DFT results

HSE06 run on SnGe7C4 [C2] (remark: doubtful: the cell and its end members may not have kept one structure) finished: excess enthalpy over a mechanical mixture of I-4m2 Ge2C and I-4m2 Sn2C = 50.10 meV per atom